DD-PBE0 on HSE06 geometries predicts that the O<sub>i</sub>-Mo<sub>In</sub> associate in bixbyite indium oxide (charge 0, spin 1/2, on the In site with 6 O at a mean 2.19 Å, about C1 symmetry, nucleus: In with 6 O at 2.12 to 2.22 Å, 3.32 Å from the atom with the most spin) (remark: the isotropic part lacks core polarization) has a ¹¹⁵In isotropic hyperfine constant of 119 MHz and a ¹¹⁵In dipolar hyperfine coupling T (A∥ = A<sub>iso</sub> + 2T) of 1.76 MHz.